Calculated properties

Q: What does PBEsol ΔSCF on r²SCAN+rVV10 geometries give for an F atom (bonded to Si of the surface) of reacted CH2F2 (split into CH2F (on Si) and F (on Si)) on bare NiSi(010), in the setting Pnma, whose b is the shortest axis (coverage 0.89 per nm²) (remark: its lab check passed, but had no case like this; the thin slab distorts; the surface is metastable, as it has a lower form; other products may be lower)?
A: The F 1s core-level binding energy (CLBE, Fermi-level reference, aligned to one measured peak) is 685.12 eV.

Q: What does ωB97M-V/SMD//B3LYP-D4 with no outer waters give for aqueous [WO3(H3SiO4)]⁻ (tetrahedral, singlet, ligand bound by 1 O, protonated at O ×3; ligand, in any protonation state: silicate)?
A: The intrinsic atomic orbital partial charge on tungsten is 2.07 e, the IAO fragment charge of the H3SiO4 ligand is -0.47 e, the mean IAO charge per oxido ligand is -0.87 e and the most positive IAO partial charge among the hydrogen atoms is 0.427 e.

Q: What does DFT-r2SCAN give for Ti at the Σ5 (310)[001] symmetric tilt grain boundary in bcc Mo (most stable site, one solute atom per 0.78 nm²)?
A: The nearest Mo neighbour distance from the Ti solute is 2.65 angstrom, the Bader charge on the Ti solute atom is 1.19 e and the Ti solute Voronoi volume is 15.7 Å^3.

Task: estimate the r²SCAN+rVV10 result for a 5-layer stack of MoS2 in AbA BcB AbA BaB CbC stacking (site order: bottom to top, uppercase = anion) (remark: not checked against measurements).
Answer: VBM at Γ relative to the vacuum level above -5.447 eV, layer 1 contribution to the VBM (layers counted from the bottom) 9 %, layer 2 contribution to the VBM (layers counted from the bottom) 38 %, layer 3 contribution to the VBM (layers counted from the bottom) 35 %, layer 4 contribution to the VBM (layers counted from the bottom) 15 % and layer 5 contribution to the VBM (layers counted from the bottom) 2 %

Task: estimate the LAK on r²SCAN geometries result for an O atom (bonded to 1 In and 2 Ga; 3.46 Å from the defect) at interstitial H (charge +1; as a hydroxyl; nearest metals Ga at 2.5 Å, Zn at 2.7 Å, In at 2.9 Å, Ga at 3.0 Å and In at 3.0 Å) in underdense amorphous InGaZnO4 of density 5.24 g/cm³ (remark: such values missed their lab check; a learned potential made the glass).
Answer: electric quadrupole coupling constant C_Q of the O-17 nucleus 5.17 MHz

Q: What does LAK + Landauer transport give for O at the Σ9 (221)[1-10] symmetric tilt grain boundary in fcc Cu (interstitial, 1.3 solute atoms per nm²) (remark: the same calculation in r2SCAN missed its lab check on pure metals' clean boundaries)?
A: The additional specific resistance due to the solute is 0.12 fΩ m², the area-specific resistance is 0.374 fΩ m², the mean electron reflection probability is 29.8 % and the area-normalized Landauer conductance is 0.7974 ×10¹⁵ S/m².

Task: estimate the HSE06 on r²SCAN+rVV10 geometries result for a free-standing (110) film of 5 cation layers cut from zinc blende (F-43m) ZnO (indexed on a 4.5 × 4.5 × 4.5 Å cell, bare) (remark: not checked against measurements; the k-mesh can miss a band edge).
Answer: depth of the bulk conduction band minimum below the mean vacuum level of the two faces 4.67 eV

Q: What does PBE0-D3(BJ)//ωB97X-D3(BJ) give for the gas-phase proton-transfer reaction MoO2Br2 + HCOOH → MoO2(HCOO)Br + HBr (remark: the same calculation in ωB97M-V missed its lab check on transition metals' reaction enthalpies)?
A: The H(products) − H(reactants) at 298 K is 36.4 kJ mol⁻¹.

Task: estimate the DFT-r2SCAN result for a complex of a Hf vacancy and an interstitial H atom (V_Hf–H_i) in monoclinic hafnium oxide (P21/c) (charge -1, at a 3-fold site of O, C1 symmetry, local vibrational mode: the 2nd highest of 3, shared by the defect's O and H) (remark: its lab check passed, but had no case like this; the structure may be metastable in r2SCAN; the structure changed as it relaxed).
Answer: ν_harm 906 cm^-1, harmonic frequency with the defect's H replaced by D 900 cm^-1, harmonic LVM frequency with the defect's ¹⁶O replaced by ¹⁸O 898 cm^-1 and localized-mode frequency in the harmonic approximation with an O at 1.47 Å from the defect's O labeled as ¹⁸O rather than ¹⁶O 899 cm^-1

Task: estimate the B2GP-PLYP-D3(BJ)//ωB97X-D3(BJ) result for the gas-phase dissociative ionization e⁻ + SiF3(OPh) → SiF2(OPh) + F⁺ + 2 e⁻ (remark: not checked against measurements).
Answer: E_th (thermochemical, 0 K) 24.31 eV

Q: What does HSE06 ΔSCF on r²SCAN geometries give for interstitial Ni in zinc-blende SiGe (F-43m) (an ordered alloy, charge 0, atom: Si with 1 Ni at 2.30 Å and 4 Ge at 2.39 to 2.46 Å, 2.3 Å from the defect) (remark: such values missed their lab check; one k-point can split like atoms by about 0.3 eV; the frozen core may make Si's shifts 10 to 20% too large)?
A: The Si 2p XPS chemical shift relative to the defect-free host is -0.05 eV.

Task: estimate the optB88-vdW//rev-vdW-DF2 result for RhH(CO)3(ads) → Rh(CO)3(ads) + H(ads) on the Rh(111) surface (remark: this method puts whole depositions too far uphill).
Answer: reaction energy at infinite separation of the adsorbed species -0.31 eV

Task: estimate the optB88-vdW//rev-vdW-DF2 result for CH2CH* decomposition to CH2* and CH* over the N-terminated (10-11) facet of epsilon-TaN (remark: not checked against measurements).
Answer: reaction energy at infinite separation of the adsorbed species -0.64 eV

Q: What does HSE06 on r²SCAN+rVV10 geometries give for AlN:Sc (8.33 cat%), layered hexagonal structure with the layers fixed flat (zero external stress, random alloy modelled by one Al44Sc4N48 SQS) (remark: this method missed its lab check)?
A: The calculated energy band gap (counting any defect levels) is 4.17 eV.

Q: What does PBEsol ΔSCF on r²SCAN+rVV10 geometries give for a Si atom (in F3Si; bonded to 3 F, and to C of the surface) of reacted SiF4 (split into CH3F3Si (with CH3 from the slab, with no bond to the surface) and F (on Si)) on α-cristobalite SiO2(101) slab terminated by 2.4 Me3SiO and 2.4 OH groups per nm² of surface (adsorption density 0.61 nm⁻²) (remark: its lab check passed, but had no case like this; one of several forms of this termination; other products may be lower)?
A: The Si 2p3/2 core-level binding energy (CLBE, from the surface's pre-adsorption vacuum level, aligned to one measured peak) is 108.53 eV and the E_B(Si 2p3/2) − E_B(substrate Si 2p3/2) is 0.95 eV.

Task: estimate the LAK on r²SCAN geometries result for a hydroxyl's O at interstitial H (charge -1; with two electrons trapped on metals) in amorphous 5:1:6 indium-gallium-zinc oxide (remark: such values missed their lab check; a learned potential made the glass; most sites may ionize in a larger cell; some sites aren't minima in HSE06; most sites include a lasting rearrangement of the glass; most sites are probably less stable than at charge +1).
Answer: average absolute ¹⁷O quadrupole coupling constant C_Q for the 4 sites where O is bonded to 1 In and 2 Zn 5.26 MHz